Computed values

Calculations on α-ZrSi in Pnma with r2SCAN-L (remark: doubtful: it includes the strain energy of another functional's geometry) yield a formation energy of -0.9 eV/atom. Measurements on ZrSi (Pnma) find a formation enthalpy of -0.802 eV/atom (FeB type, 298 K). Calculations on tetragonal CoPrSi in P4/nmm with PBEsol+U yield a density of states within about 0.2 eV of the Fermi level of 0.665 states/eV per atom, a spin polarisation near the Fermi level of 54.73 % and a largest spin moment on one atom of 1.988 μB. Calculations on tetragonal Al4Nb2Nd in I4/mmm with GGA-PBEsol yield a spin polarisation near the Fermi level of 35.53 %. With vdW-DF-cx, we obtain for cubic In7Pt in Fm-3m a calculated band gap of 0.0 eV. With SG4, we obtain for Hf3CoNi2Si3 in P3m1 a volume of 16 Å³/atom. With DD-RSH-CAM, we obtain for trigonal KCsTeF6 in P312 an onset of strong absorption (10 per μm) of 8.495 eV, a reflectance at 589 nm of 2.756 %, a refractive index at 589 nm of 1.398, an extinction coefficient at 589 nm of 0.000, a refractive index at 193 nm of 1.509 and an extinction coefficient at 193 nm of 0.000. With HSE, we obtain for orthorhombic Ag4TiMg in Cmmm (under uniaxial strain of +1.5% in the [100] direction) a calculated band gap of 0.0 eV. Calculations on orthorhombic Ag5Co6Nb in Cmmm with r²SCAN (remark: doubtful) yield a shear modulus (Hill average) of 48.79 GPa, a Young's modulus (Hill average) of 130.0 GPa, a Poisson's ratio (Hill average) of 0.332, a longitudinal speed of sound in a polycrystal of 4.535 km/s, a transverse speed of sound in a polycrystal of 2.274 km/s and an elastic Debye temperature of 311.7 K.